First-principles data

At the LAK on r2SCAN geometries level, an O atom (bonded to 1 In, 1 Ga and 1 Zn; 3.21 Å from the defect) at interstitial H (charge +1; as a hydroxyl; nearest metals Zn at 2.4 Å, In at 2.7 Å, In at 2.9 Å, Zn at 2.9 Å and In at 2.9 Å) in amorphous InGaZnO4 (remark: such values missed their lab check; a learned potential made the glass; includes a lasting rearrangement of the glass) shows a quadrupole coupling C_Q of ¹⁷O of 4.37 MHz.
At the PBEsol ΔSCF on r2SCAN+rVV10 geometries level, an O atom (in a molecule with no bond to the surface; bonded to H and C; donating an H bond to O) of intact adsorbed hexafluoroacetylacetone (enol) on amorphous SiO2 with a surface Si-CH3 density of 4.1 nm⁻² (coverage = 0.69/nm2) (remark: not checked against measurements; one small patch, and a learned potential made the glass; at best metastable, as a reacted form is lower) shows a core-level O 1s binding-energy shift (relative to O bonded to H and C in gaseous Hhfac) of -1.37 eV.
At the transition-state theory on r2SCAN+rVV10 level, the reaction MoCl5 → MoCl4* + Cl* at a full inhibitor layer of imidazole (bound by imidazole → C3H3N2* + ½ H2; 5.9 per nm²) on bare Mo(110) (1.54 nm² cell, gas at 10 Pa) (remark: not checked against measurements; each molecule is taken to wait as the bound ion; the adsorbed precursor is ionized, so this holds only at about one per cell; the product can fall back, so it assumes a further step that takes 1 s; with estimated vibrations) shows a log10 of the net rate per site in s⁻¹, ignoring competing reactions (250 °C) of -5.2, a log10 of the net rate per site in s⁻¹, ignoring competing reactions (400 °C) of -2.9 and a log10 of the net rate per site in s⁻¹, ignoring competing reactions (550 °C) of -2.6.
At the r2SCAN+rVV10 level, the band of the C-H stretch of CH3 bonded to Ru and Si (the 2nd highest in wavenumber of 3 such; one mode per cell) at the reacting site before the step Cl* + SiMe3* → SiMe3Cl (earlier: SiMe3Cl dissociates at its bond to Cl) on bare ruthenium (0001) substrate (supercell cross-section 1.0 nm²) shows a mean length of the stretching bonds of 1.125 Å and a Cartesian force constant between the bond's two atoms (along the bond) of 21.6 eV/Å².
According to DD-r2SCAN, a La atom occupying a Hf lattice site in monoclinic hafnium dioxide (total magnetization (μB): 2 for q = +1, 1 for q = 0) (remark: the same atoms are lower as another defect; the host itself traps this carrier about as well) has a transition level above valence band (+1/0) of 0.77 eV and a transition level below conduction band (+1/0) of 5.81 eV.
According to optB88-vdW//rev-vdW-DF2, the reaction SiH2I2* → SiH2I* + I* on Si-terminated IrSi(011) (axes b < a < c) (remark: not checked against measurements) has a reaction energy (each species adsorbed separately) of -1.77 eV.
According to DFT-r2SCAN, a Si–N defect pair (Si_Ga–N_i) in hexagonal gallium(III) nitride (charge 0, Cs symmetry, local vibrational mode: the 10th highest of 11, in a phonon gap) has a share of the mode's kinetic energy (on the defect's Si) of 0.42, a share of the mode's kinetic energy (on an N 1.79 Å from the defect's Si, the higher in share of 2 such) of 0.11, a share of the mode's kinetic energy (on the defect's N) of 0.08, a share of the mode's kinetic energy (on an N 1.79 Å from the defect's Si, the lower in share of 2 such) of 0.08, a share of the mode's kinetic energy (on an N 1.77 Å from the defect's Si) of 0.06 and an angle of the motion from the c axis (for the defect's Si) of 85 degrees.
At the HSE06-D3(BJ)//r2SCAN+rVV10 level, the reaction N-H* + MoO2Cl2 → N-MoO2Cl* + HCl at a full inhibitor layer of pivalic acid (bound by tBuCOOH + NH2* → C5H9O2* + NH3; 3.4 per nm²), less one molecule per cell, on a-Si3N4 with 4.3 NH2/nm² and 4.3 NH/nm² (simulation cell cross-section 1.16 nm²) (remark: not checked against measurements; its edge-sharing tetrahedra may be unusually reactive; one patch of a glass that a learned potential made; the slab has a lower form) shows a transition-state energy (relative to the separated reactants) of 0.26 eV, an activation barrier (from the adsorbed state) of 1.42 eV, a reaction energy (from the separated reactants to the adsorbed products) of 0.01 eV and a reaction energy (from the separated reactants to the separated products) of -0.06 eV.
At the transition-state theory with Eckart tunneling on PW6B95-D3(BJ)//ωB97X-D3(BJ) level, the gas-phase abstraction Ir(MeCp)(cod) + H → Ir(cyclo[CH2CH2CHCHCH2CHCHCH])(MeCp) + H2 (cod: 1,5-cyclooctadiene) (remark: not checked against measurements) shows a log10 of the rate constant in cm³ molecule⁻¹ s⁻¹ (100 °C, high-pressure limit) of -11.5, a log10 of the rate constant in cm³ molecule⁻¹ s⁻¹ (200 °C, high-pressure limit) of -11.3, a log10 of the rate constant in cm³ molecule⁻¹ s⁻¹ (300 °C, high-pressure limit) of -11.1 and a log10 of the rate constant in cm³ molecule⁻¹ s⁻¹ (400 °C, high-pressure limit) of -11.0.
At the DFT-HSE06 level, substitutional Gd in elemental silicon-I (remark: not converged with the cell's size; a charge may not be stable; not checked against measurements) shows a zero phonon line (hole capture at charge -1) of 0.62 eV.
At the ωB97X-D3(BJ) level, the activated complex in the gas-phase reaction between CH3CH2SH and SiCl(OSiH3)3 yielding HCl and Si(OSiH3)3(SCH2CH3) (singlet path; second reactant: a molecular model of a chloride; surface modeled: silica) shows a H-S distance (breaking bond) of 1.37 Å, a H-S Mayer bond order (breaking bond) of 0.84, a Si-Cl distance (breaking bond) of 2.86 Å, a Si-Cl Mayer bond order (breaking bond) of 0.30, a H-Cl distance (forming bond) of 2.06 Å and a H-Cl Mayer bond order (forming bond) of 0.13.
At the DD-PBE0 on HSE06 geometries level, a Ge atom occupying an Al lattice site in alpha-aluminium oxide (charge -2, spin 1/2, about C3 symmetry, nucleus: Al with 6 O at 1.86 to 1.97 Å, 3.21 Å from the atom with the most spin) (remark: this charge is never the stable one; the isotropic part lacks core polarization) shows an isotropic ²⁷Al hyperfine coupling a of -3.76 MHz and an axial ²⁷Al hyperfine coupling b (A∥ = a + 2b) of 0.55 MHz.
According to rev-vdW-DF2, the band of the symmetric C-H stretch of CH3 bonded to Si (2 modes per cell) at the reacting site after the step SiMe3(NMe2) → SiMe3* + NMe2* on bare AlN(10-10) (supercell cross-section 0.9 nm²) (remark: not checked against measurements; the product may have lower forms) has an infrared intensity (per cell, field normal to the surface) of 17 km/mol.
At the ωB97M-V without VV10//ωB97X-D3(BJ) level, gaseous SiF3(NCO) (name: trifluoro(isocyanato)silane) shows a dipole moment of 0.24 D.
According to DFT-r2SCAN, a Ca–H defect pair (Ca_Ga–H_i) in beta-gallia (charge 0, at a 6-fold site of Ga, C1 symmetry, local vibrational mode: the 3rd highest of 3, a bend or wag of H across its bond to O) has a harmonic wavenumber of 945 cm-1, a harmonic wavenumber (80-site cell, one k-point) of 960 cm-1 and a harmonic wavenumber (¹⁸O in place of ¹⁶O at an O 1.00 Å from the defect's H) of 942 cm-1.
At the B2GP-PLYP-D3(BJ)//ωB97X-D3(BJ) level, POBr → PBr + O (gas phase) (remark: not checked against measurements) shows a bond dissociation energy at 0 K of 6.36 eV.
According to HSE06 (relaxed in HSE06), O-site N in amorphous Ga-Zn mixed oxide ([Ga]:[Zn] = 1:1) (4-fold O site, pre-defect distances 1.92/1.96 Å to Ga and 2.00/2.21 Å to Zn) (remark: a learned potential made the glass; not checked against measurements, and a related check on crystals missed; one site in one model) has a transition level below conduction band (+1/0) of 1.97 eV, a transition level below conduction band (0/-1) of 1.73 eV, a transition level above valence band (+1/-1) of 1.10 eV, a transition level above valence band (+1/0) of 0.98 eV and a transition level above valence band (0/-1) of 1.22 eV.
According to r2SCAN+rVV10, the reaction HfCl4 → HfCl3* + Cl* at a full inhibitor layer of diethyl sulfide (bound by Et2S → C2H5S* + C2H5*; 2.7 per nm²) on W(110) (clean surface) (simulation cell cross-section 1.48 nm²) has a Bader charge of the reacting W atom at the transition state of 0.38 e, a Bader charge of the reacting Hf atom at the transition state of 2.10 e and a Bader charge of the reacting Cl atom at the transition state of -0.65 e.
According to DFT-PBEsol, Sn at the fcc Au Σ5 (310)[001] symmetric tilt GB (one solute per 0.54 nm² of boundary area) (remark: only its sign in r2SCAN was checked against measurements) has a Rice-Wang change in the work of separation per solute atom (negative if embrittling) (solute at its most stable site on either fracture surface) of -0.47 eV.
At the LAK on r2SCAN geometries level, an O atom (bonded to 2 In and 1 Ga; 3.82 Å from the defect) at an O vacancy (charge 0; the missing O was bonded to 1 In and 2 Ga; nearest metals In at 1.7 Å, Ga at 1.8 Å, Ga at 2.5 Å, Ga at 3.3 Å and In at 3.4 Å) in amorphous In-Ga mixed oxide with a molar In-to-Ga ratio of 2:1 (remark: such values missed their lab check; a learned potential made the glass; includes a lasting rearrangement of the glass) shows a quadrupole coupling C_Q of ¹⁷O of 5.29 MHz.
At the DFT-r2SCAN level, the Fd-3m germanium host with gallium impurities at 3.12% occupancy of the Ge site (1.4×10²¹ cm⁻³) (neutral dopants in a periodic supercell, undoped r2SCAN lattice parameters, without SOC, CBM taken at L) (remark: not checked against measurements) shows a number of free holes per dopant of 1.
According to r2SCAN+rVV10, one Cu atom on free-standing graphene with a divacancy whose 4 rim atoms are alternately substituted by N and O (relaxed adsorption geometry) has a Bader charge of Cu of 0.76 e, a Hirshfeld moment of Cu of 0.00 μB, a net spin moment of 0 μB, a shortest Cu-N distance of 1.90 Å and a shortest Cu-O distance of 2.08 Å.
At the RPBE level, V_Co-mediated Zn_Co diffusion in α-cobalt metal (path: the lowest for long-range travel within one plane) shows a migration barrier of 0.91 eV.
According to optB88-vdW//rev-vdW-DF2, Al(acac)I2 adsorbed on Al-terminated θ-CuAl2(001) (acac: acetylacetonate) (remark: the same calculation in rev-vdW-DF2 missed its lab check; an adsorbate has partly split) has an adsorption energy (negative if bound) of -2.47 eV and a formation energy (against Al(s), CH4(g), H2O(g), HI(g) and H2(g)) of -1.45 eV.